{"formula": "AlBAs2", "sg": "P-3m1", "xc": "PBE+D3(BJ)", "computed band gap [eV]": 0.0}
{"formula": "Mg₃N₂O₈", "sg": "P2₁/c, No. 14", "case": "uniaxially strained by -1% along [001]", "xc": "PBE", "computed band gap [eV]": 5.1}
{"formula": "WMoSe4", "case": "sheet, +0.8% biaxial strain in its plane", "xc": "HSE06@PBE", "computed band gap [eV]": 1.9}
{"formula": "layered hexagonal AlN", "xc": "B3LYP", "computed band gap [eV]": 5.2, "lab value": "AlN (P63mc): band gap 6.1 eV (direct)"}
{"formula": "CdMgTe₂", "sg": "P3m1, No. 156", "case": "+3% uniaxial deformation along [112̄0], cell otherwise fixed", "xc": "PBE0@PBE", "computed band gap [eV]": 2.8}
{"formula": "Ni₉Pt₂Fe", "sg": "P4/mmm, No. 123", "case": "biaxial ε_∥ = +2%, (110) plane", "xc": "PBE", "computed band gap [eV]": 0.0}
{"formula": "Al₅AsSb₄", "sg": "P4/mmm, No. 123", "xc": "LAK", "computed band gap [eV]": 0.0}
{"formula": "α-SnSe", "sg": "Pnma", "case": "+3.6% shear strain between [001] and [100]", "xc": "GW (G0W0 from PBE)", "remark": "doubtful", "computed band gap [eV]": 0.9, "lab value": "unstrained SnSe (Pnma): band gap 0.9 eV (approximate)"}